First-principles data

Crystal  Space group  Theory  Atomic volume [A^3/atom]
tetragonal Ba₈ZrTi₇O₂₄  I4mm, tetragonal  r2SCANh  13
monoclinic HfW₂O₈  C2/c, monoclinic  HSE06  13
trigonal La₆Al₆Sn₃₆Sb₁₁  P3̄m1, trigonal  r²SCAN  34
cubic Ir₄Zn₃Al  Im3̄m, cubic  r²SCAN  13
trigonal Mg₁₁SnAs₈  P3̄m1, trigonal  r2SCAN+rVV10  22
tetragonal LuHfN₂  I4₁/amd, tetragonal  r²SCAN  12
orthorhombic ZnPt₃O₇  Pmn2₁, orthorhombic  r²SCAN  12
K2InGaSn4  Cc  r2SCAN+rVV10  30